Computed values

Calculations on Ba6TeSe3Cl2 (C2/m, #12) with r2SCAN+rVV10 yield a cell volume per atom of 35.6 Å³ per atom.

Calculations on Ag2Cu4F9 (P-1, #2) with r2SCAN+U yield a cell volume per atom of 13.0 Å³ per atom.

With r2SCAN, we obtain for Na2Sc3Cl8 (Cm) a cell volume per atom of 24.2 Å³ per atom.

Calculations on YMoN3 (Pmc21, #26) with r2SCAN yield a cell volume per atom of 13.0 Å³ per atom.

Calculations on YMgIr (P-62m) with r2SCAN yield a cell volume per atom of 20.4 Å³ per atom.

Calculations on CrPt6Cu (P4/mmm) with r2SCAN yield a cell volume per atom of 14.6 Å³ per atom.

With r2SCAN, we obtain for Ca6MgPd2 (Immm, #71) a cell volume per atom of 30.6 Å³ per atom.

Calculations on FeGeOSe (P212121, #19) with r2SCAN yield a cell volume per atom of 17.8 Å³ per atom.